{"compound": "Rb2AcF5", "space_group": "Cmcm", "method": "r2SCAN", "atomic volume [Å³ per atom]": 20.9}